Computed values

Task: estimate the PBE result for the (10-10) surface of InP (space group P63/mmc) (10.1 Å film).
Answer: density of states within about 0.2 eV of the Fermi energy 0.485 states/eV per atom

Task: estimate the LDA result for VCo2Sn (space group #225).
Answer: density of states within about 0.2 eV of the Fermi energy 1.558 states/eV per atom, ⟨v_F⟩ 1.409 10⁵ m/s, spin polarisation in the vicinity of the Fermi level 7.80 % and highest spin magnetic moment among all atomic sites 0.831 μ_B